[DFT (r2SCAN)] Nb5Rh4Pd [P4/mmm, tetragonal]: resistivity–mean free path product along the worst axis = 9.91 ×10⁻¹⁶ Ω m²
[DFT (r2SCAN)] Mg4Sn5 [I4/mmm, tetragonal]: spectral extent of optical hyperbolicity = 0.00 eV, absorptive part ε2 of the interband dielectric function averaged from 800 to 2500 nm = 80
[r2SCAN+rVV10] Ra2SrS3 [P-3m1, trigonal]: electron band mass = 0.45 m_e
[DFT (r2SCAN)] Ta2PdPt [Cmmm]: absorption cross section per unit volume of a small sphere in water from 400 to 700 nm = 16 μm²/μm³, absorption cross section per unit volume of a small sphere in water from 700 to 1350 nm = 4.4 μm²/μm³
[hybrid DFT (HSE06)] CaHf(AsO4)2 [C2/m, monoclinic]: computed minimum direct energy gap = 5.48 eV, computed SOC-corrected band gap = 5.43 eV, computed direct band gap with SOC = 5.48 eV
[hybrid DFT (HSE06)] C2H10O3S [P21/c]: computed Eg = 6.43 eV
[DFT (r2SCAN)] HfPt2Ag [P4/mmm, tetragonal]: average Bader volume of Hf = 12.0 Å3, average Bader volume of Pt = 20.2 Å3, average Bader volume of Ag = 15.4 Å3
[DFT (r2SCAN)] Sr3Cu2Sc2O5S2 [I4/mmm, tetragonal]: effective mass of holes in the a–b plane = 1.0 m_e